DFT results

Ga3Al3P2As4 (space group P3m1) (+2.25% shear strain between [1-100] and [0001]) was studied in DFT-PBE (remark: doubtful), where its effective mass of electrons equals 0.11 m₀.
A sheet of MoS2 (+1% uniaxial strain along a shortest lattice vector, other dimensions held) was studied in DFT (LDA), where its effective mass of electrons equals 0.44 m₀.
Rb2Sn2O3 (space group R-3m) (+0.5% biaxial strain in the (0001) plane) was studied in DFT-PBE (remark: doubtful: the differences between the cells may be largely numerical noise or rounding), where its effective mass of electrons equals 0.34 m₀.
Within DFT (LDA), AlBa2NbO6 (space group P4/mmm) (remark: doubtful: the gap is so narrow that the bands may be inverted) is found to have an effective mass of electrons of 0.40 m₀.
InGaO3 (space group R32) ((0001) plane strained biaxially by +1.2%) was studied in RPBE, where its effective mass of electrons equals 0.13 m₀.
NaPb2O6I (space group Fm-3m) was studied in DFT-PBEsol (remark: doubtful), where its effective mass of electrons equals 0.73 m₀.
Within DFT-PBE, TiSnO4 (space group P-3m1) (pressure: 2 GPa) is found to have an effective mass of electrons of 0.53 m₀.
Ga2AlPAs2 (space group I-4m2) was studied in PBEsol+D3(BJ) (remark: doubtful), where its effective mass of electrons equals 0.36 m₀.